DFT results

Formula  Symmetry  Case  Theory  Remark  Change in volume [%]
Si3GeSn2  I-4m2, #119  under 1 GPa  PBEsol  -  -1.425
WAsBr  P-6m2, #187  under 6 GPa  PBE+D3(BJ)  -  -7.321
ScZnTlC2  P-4m2  at 15 GPa  PBE  -  -15.76
ordered Ge0.75Si1.25C  P3m1, #156  under 1.5 GPa  PBE  -  -1.574
PbSi4CGe4  R3m  at 6 GPa  rev-vdW-DF2  -  -8.916
AlB5N4P2  P3m1, #156  under 0.5 GPa  rev-vdW-DF2  doubtful: the cell's symmetry or starting geometry may have kept it from a lower structure  -5.570
In5GaAs6  P-4m2, #115  under 0.5 GPa  r2SCAN  -  -0.805
ordered In0.2Al0.8Sb  R3m, #160  under 3 GPa  r2SCAN  -  -4.909
ordered Zr0.5Ti0.5Se2  P-4m2, #115  under 1 GPa  PBEsol  -  -1.126
WPF  P-6m2, #187  under 2 GPa  PBE+D3(BJ)  -  -3.103
PbSiP2  P3m1  at 2 GPa  PBE+D3(BJ)  -  -5.278
ReSTe  P-6m2, #187  under 6 GPa  PBE+D3(BJ)  -  -9.161
IrCo3GeSi3  R3, #146  under 3 GPa  PBEsol  -  -1.224
CrPCl  P-6m2, #187  under 4 GPa  rev-vdW-DF2  -  -9.826
TaVSe5  I4mm, #107  under 1 GPa  PBE  -  -2.925
YAgOSe  R3m, #160  under 16 GPa  PBEsol  -  -13.77
Al4HfZrC5  R3m, #160  under 4.5 GPa  LDA  -  -2.102
Sr3Mo2O9  R-3c, #167  under 6 GPa  LDA  -  -5.016
matlockite-type CaFCl  -  under 5 GPa  PBEsol  -  -6.721
Fe2Si  P63/mmc  at 6 GPa  PBEsol  -  -2.615
GeBiSbTe4  R-3m  at 8 GPa  r2SCAN+rVV10  -  -13.62
Pb5C4Ge  R3m, #160  under 0.5 GPa  PBEsol  -  -0.640
GaBAsSb  R3m  at 5 GPa  LDA  -  -6.208
In3Te2S  I4/mmm, #139  under 3 GPa  r2SCAN  -  -5.306